Simulation summary

At the PET-MAD-S 1.6 (machine-learned potential) level, tetragonal HfPd5Al (P4/mmm) shows an isotropic shear modulus μ (Hill approximation) of 61.33 GPa, an isotropic Young's modulus in the Voigt–Reuss–Hill (VRH) scheme of 160.6 GPa, a C11 of 203.1 GPa, a C12 of 119.0 GPa, a C13 of 106.6 GPa and a C33 of 194.5 GPa.
According to HISS, a two-dimensional (2D) nanosheet of rhombohedral GeP (R-3m) (1 layer) has an EA of 4.2 eV.
At the SOGGA level, a slab model of the (110) surface of Co3Pt2Al (about 8 Å thick ({110} on the underlying tetragonal axes), with Mn for the outermost Al) shows a net magnetic moment μ of 1.1 μB per atom.
At the r²SCAN level, a substitutional Se impurity at the W site in orthorhombic WP2 (Cmc2_1) (1 in 12) shows a cell parameter a of 3.230 Å, a cell parameter along the b axis of 11.19 Å, a c-axis length of 5.012 Å, an average bond length at the dopant site (7 nearest neighbors) of 2.638 Å and a relative change in volume per atom of 2.088 %.
According to r²SCAN, the (110) surface of tetragonal ordered Sc0.5In0.25Al0.25N (P4/mmm) (6.7 Å film) has a calculated smallest direct gap of 0.684 eV.
According to PBEsol, a substitutional Ge impurity at the N site in monoclinic ZnCN2 (C2) (1 in 16) has a total spin moment per cell of 1 Bohr magnetons and a maximum site-projected spin moment of 0.103 Bohr magnetons.
At the r²SCAN level, a neutral P-on-Sb antisite (site 1 of 2) in orthorhombic ordered AlP0.4Sb0.6 (Imm2) (30-atom cell) shows a mean outward relaxation of the nearest neighbours around the defect of -0.208 Å and a maximum change in position of a host atom of 0.235 Å.
At the PBEsol level, the (10-10) surface of hexagonal SrAl (P6_3/mmc) (7.7 Å film) shows a vacuum work function of 2.8 eV.
At the r²SCAN level, tetragonal ordered LuSe0.5S0.5 (P4/mmm) shows an atomic volume of 21 Å³/atom.
At the HSE06 level, Cd7ZnS7Te (R3m) shows a calculated largest spacing between adjacent energy levels near the Fermi level of 0.431 eV and a calculated occupied-unoccupied gap of 0.431 eV.
At the r²SCAN level, a substitutional Cd impurity at the Ag site (site 2 of 5) in trigonal Pd4Ag5Sn3 (P3m1) (1 in 20) shows a cell parameter a of 3.119 Å, a c-axis length of 26.41 Å, an average bond length at the dopant site (12 nearest neighbors) of 3.074 Å and a relative change in volume per atom of 0.703 %.
At the PET-OMat-S+D3(BJ) (machine-learned potential) level, a substitutional Zn impurity at the Sc site (site 1 of 2) in rhombohedral Y3ScO6 (R-3) (1 in 4) shows a substitution energy E_sub of 6.4 eV.